DFT-PBE predicts that Sc₂YN₃ (I4/mmm) has an E_f of -1.79 eV atom⁻¹. DFT (r2SCAN) gives Ca₂SrP₂O₈ (R3̄m) (uniaxially strained by +3.6% along [0001]) (remark: doubtful) a reciprocal of the direction-averaged inverse hole effective mass of 2.038 m_0. SevenNet-0 (machine-learned potential) gives Ba2ZrPbO6 (P4/mmm) a volume of 15.9 Å^3/atom. PBE0 gives ordered AlAs₀.₅P₀.₅ (P4̄m2) (with the lattice vectors of Ga₂AsP) a calculated bandgap of 2.63 eV. TPSS predicts that B₆N₅Sb (R32) has a calculated E_g^dir of 0.925 eV. DFT-PBEsol predicts that MnTa (Pmmn) (remark: not the ground state) has an average DOS within approximately ±0.4 eV of the Fermi level of 1.273 states/eV per atom, a degree of spin polarisation around E_F of -14.98 % and a largest on-site spin moment of 2.460 Bohr magnetons. DFT-PBE gives Sn2GeSi3N8 (Pm) (-1.2% uniaxial strain along [001]) an average electron effective mass of 0.32 m_0. DFT-PBEsol gives Hf₆TaNbC₈ (C2/m) an E_f of -0.93 eV atom⁻¹. DFT (LDA) gives WReS₃Se (P3m1) a net magnetization of 0.00 μB per atom. DFT (LDA) gives MgSnGe₂As₄ (Cm) a volume of 23.6 Å^3/atom. PBE+D3(BJ) gives Ge2S3Se (P3m1) (on the lattice of Sn2S3Se) (remark: without LO-TO splitting) a highest-frequency Γ mode without LO–TO splitting of 339 cm-1. revPBE gives body-centered cubic molybdenum an elastic tensor component C44 of 98.89 GPa. Experimentally, it has a C44 of 109.2 GPa (bcc, 298 K).